{"compound": "glassy aluminum zirconium titanium oxide (Al0.61Zr0.25Ti0.14O1.695)", "method": "r2SCAN+rVV10", "remark": "a learned potential made the glass", "electronic dielectric constant": 3.71, "ε_static": 14.2}
{"compound": "glassy Si26.8Al12.4Ca2.1O28.2N30.6", "method": "r2SCAN+rVV10", "remark": "a learned potential made the glass", "electronic dielectric constant": 3.29, "ε_static": 7.75}
{"compound": "glassy lead germanium bismuth niobium oxide (Pb0.42Ge0.25Bi0.21Nb0.12O1.535)", "method": "r2SCAN+rVV10", "remark": "a learned potential made the glass", "electronic dielectric constant": 4.49, "ε_static": 20.9}
{"compound": "glassy S-Ge-Te (32 at.% Ge and 30 at.% Te, balance S)", "method": "r2SCAN+rVV10", "remark": "a learned potential made the glass", "electronic dielectric constant": 8.48, "ε_static": 13.9}
{"compound": "glassy Hf24.6La13.9O44.3N17.2", "method": "r2SCAN+rVV10", "remark": "a learned potential made the glass", "electronic dielectric constant": 5.09, "ε_static": 24.4}
{"compound": "glassy Si4N2O5", "method": "r2SCAN+rVV10", "remark": "a learned potential made the glass; the cells have voids", "electronic dielectric constant": 2.64, "ε_static": 4.84}
{"compound": "glassy (Zr0.35Te0.65)O2", "method": "r2SCAN+rVV10", "remark": "a learned potential made the glass", "electronic dielectric constant": 4.38, "ε_static": 18.6}
{"compound": "glassy Se-Ge-Ga (35 at.% Ge and 7 at.% Ga, balance Se)", "method": "r2SCAN+rVV10", "remark": "a learned potential made the glass", "electronic dielectric constant": 8.22, "ε_static": 14.6}
{"compound": "amorphous Hf70Nb30 oxide", "method": "r2SCAN+rVV10", "remark": "a learned potential made the glass", "electronic dielectric constant": 4.58, "ε_static": 22.1}
{"compound": "amorphous Ge42As28Se30", "method": "r2SCAN+rVV10", "remark": "a learned potential made the glass", "electronic dielectric constant": 14.9, "ε_static": 21.8}
{"compound": "glassy silicon barium boron oxide (Si0.63Ba0.2B0.17O1.715)", "method": "r2SCAN+rVV10", "remark": "a learned potential made the glass", "electronic dielectric constant": 2.44, "ε_static": 6.85}
{"compound": "glassy hafnium yttrium titanium oxide (Hf0.74Y0.15Ti0.11O1.925)", "method": "r2SCAN+rVV10", "remark": "a learned potential made the glass", "electronic dielectric constant": 4.46, "ε_static": 19.9}